Task: estimate the SevenNet-0 (machine-learned potential) result for Rb2NaZnF6 (Fm-3m).
Answer: ΔHf -2.41 eV per atom

Task: estimate the LAK result for Zr2CO (R-3m) (remark: doubtful: it includes the strain energy of another functional's geometry).
Answer: ΔHf -1.93 eV per atom

Task: estimate the PBEsol result for ordered ZrNbAl0.5Ga0.5 (Cmcm).
Answer: ΔHf -0.38 eV per atom

Q: What does LDA give for ordered Cd0.5Hg0.5S (Pmc21) (remark: doubtful: it includes the strain energy of another functional's geometry)?
A: The ΔHf is -0.44 eV per atom.

Q: What does r2SCAN+SOC give for ordered In0.5Al0.5P0.5Sb0.5 (P3m1) (remark: doubtful: it includes the strain energy of another functional's geometry)?
A: The ΔHf is -0.34 eV per atom.

Q: What does HSE06 give for wurtz-kesterite Ag2ZnSiS4 (remark: doubtful: it includes the strain energy of another functional's geometry)?
A: The ΔHf is -0.62 eV per atom.

Q: What does HSE06 give for Ba2Sb (Fm-3m)?
A: The ΔHf is -1.01 eV per atom.

Task: estimate the PET-MAD-S 1.6 (machine-learned potential) result for ordered In0.25Ga0.75P0.25Sb0.25As0.5 (Pmm2).
Answer: ΔHf -0.37 eV per atom

Task: estimate the SCAN result for ordered RbCd0.5Zn0.5F3 (Fm-3m) (remark: doubtful: it includes the strain energy of another functional's geometry).
Answer: ΔHf -2.77 eV per atom

Task: estimate the HSE06 result for ZrSi3CGe3 (Amm2).
Answer: ΔHf 0.25 eV per atom

Task: estimate the MS2 result for Nb4VCrMn6 (I4/mmm) (remark: doubtful: it includes the strain energy of another functional's geometry).
Answer: ΔHf -0.11 eV per atom

Q: What does PET-MAD-S 1.6 (machine-learned potential) give for Mo2CSi (Pmm2)?
A: The ΔHf is -0.03 eV per atom.

Task: estimate the vdW-DF3-opt2 result for HfRhPtIn (I-4m2) (remark: doubtful: it includes the strain energy of another functional's geometry).
Answer: ΔHf -0.79 eV per atom

Task: estimate the PBEsol result for Hf2CP (P63/mmc).
Answer: ΔHf -1.18 eV per atom

Q: What does PBEsol give for Li5TlO4 (P2/m)?
A: The ΔHf is -1.63 eV per atom.

Task: estimate the r2SCAN result for BaCaOsO6 (P3).
Answer: ΔHf -2.04 eV per atom

Task: estimate the HSE06 result for Hf5Cr (Cmmm).
Answer: ΔHf 0.26 eV per atom

Task: estimate the HSE06 result for CaIn4Zn2 (I4/mmm).
Answer: ΔHf -0.17 eV per atom

Q: What does AM05 give for ordered Mg0.5Cd0.5Se0.5Te0.25S0.25 (P1)?
A: The ΔHf is -0.82 eV per atom.

Q: What does r2SCAN+D3(BJ)-ATM give for ordered Ba0.5Sr0.5TaNO2 (I4mm)?
A: The ΔHf is -2.66 eV per atom.

Q: What does r2SCAN+rVV10 give for CuNiCrS4 (I222)?
A: The ΔHf is -0.53 eV per atom.

In experiments on NaO4Cl (orthorhombic (H0_1), Cmcm), the formation enthalpy is -385.5 kJ/mol (298 K).
Task: estimate the PBEsol result for NaO4Cl (I-42m).
Answer: ΔHf -0.68 eV per atom

Task: estimate the r2SCAN+D3(BJ)-ATM+SOC result for In5GaAs2Sb4 (C2).
Answer: ΔHf -0.25 eV per atom

Q: What does MACE-MPA-0 (machine-learned potential) give for Zr2Ni2Sn (Cmmm)?
A: The ΔHf is -0.55 eV per atom.